We ran HSE06 on r2SCAN+rVV10 geometries on Hf0.5Zr0.5O2 with the monoclinic P21/c structure, Y acceptors on 18.8% of the cation sublattice, O-site vacancies (4.69%) providing charge compensation (stress-free, one quasi-random Hf13Zr13Y6O61 cell) (remark: not checked against measurements; the polar phase is strongly distorted; a more distorted form of the stress-free polar phase is lower) and found that its E − E_Pca2_1 is -37.3 meV per formula unit. When the gas-phase abstraction Ni(EtCp)2 + H → Ni(cyclo[C(CHCH3)CHCHCHCH])(EtCp) + H2 is calculated with ωB97M-V//ωB97X-D3(BJ), the Eckart transmission coefficient for the highest-energy transition state at 100 °C is 3.2, the Eckart transmission coefficient for the highest-energy transition state at 200 °C is 2, the Eckart transmission coefficient for the highest-energy transition state at 300 °C is 1.6 and the Eckart transmission coefficient for the highest-energy transition state at 400 °C is 1.4. We ran PBE0-D3(BJ)//ωB97X-D3(BJ) on dissociative electron attachment to gas-phase P(CF3) giving CF3⁻ and P (remark: not checked against measurements) and found that its thermodynamic threshold energy at 0 K is 1.11 eV. We ran PBEsol on Ti:HfO2 in the antipolar Pbca phase, 6.25 cation% Ti (clamped to the polar phase's (111) plane at +3% biaxial strain, in its own lowest orientation, one quasi-random Hf30Ti2O64 cell) (remark: not checked against measurements) and found that its shortest pseudocubic lattice parameter is 5.048 angstrom, its intermediate pseudocubic lattice constant is 5.089 angstrom and its largest pseudocubic lattice parameter is 5.272 angstrom. We ran r2SCAN on an O atom (neighbours Ga at 1.90 Å (which has 4 O), Ga at 1.90 Å (4 O), Zn at 2.09 Å (4 O), Zn at 2.20 Å (5 O); 2.72 Å from the defect) at an O vacancy (charge +2; the missing O was bonded to 1 Ga and 3 Zn; nearest metals Zn at 2.1 Å, Zn at 2.6 Å, Zn at 2.7 Å, Ga at 2.9 Å and In at 3.5 Å) in amorphous InGaZnO4 (remark: not checked against measurements; a learned potential made the glass; without the cell's charged background, about 0.2 eV higher per unit of positive charge; with the core hole its sign may differ) and found that its initial-state contribution to the O 1s binding energy shift from the average over O atoms in the defect-free film is 0.30 eV and its initial-state ΔBE(O 1s) vs. the same atom without the defect is 0.84 eV. When nitrogen on the oxygen site in B-Ta2O5 (C2/c, monoclinic) (on the 8f site with 2 Ta neighbours at a mean 1.92 Å) is calculated with r2SCAN with HSE06 band edges (remark: such peaks were too low in GaN; this method missed its lab check on levels), the luminescence peak if a centre of charge 0 captures an electron radiatively is 1.73 eV. We ran rev-vdW-DF2 on MoH2Cp2 adsorbed on Mo(110) precovered with 4.6 NH per nm² (1.75 nm² cell) and found that its net Bader charge of the adsorbate is -1.67 e, its work-function difference between the surface with and without the adsorbate is -0.49 eV and its highest adsorbate normal-mode frequency (harmonic approximation) is 3150 cm^-1. We ran r2SCAN on interstitial oxygen in amorphous indium gallium zinc oxide (In:Ga:Zn = 1:1:4) (at a site where it rests at charge 0 as a peroxide ion, with O bonded to Ga at 1.87 Å, Zn at 2.01 Å, and O bonded to In at 2.10 Å, Ga at 2.16 Å, Fermi level at the conduction band minimum, against ½O2) (remark: a learned potential made the glass; not checked against measurements, and a related check on crystals missed; one site in one model; includes a lasting rearrangement of the glass) and found that its E^f (q = -2) is -1.78 eV.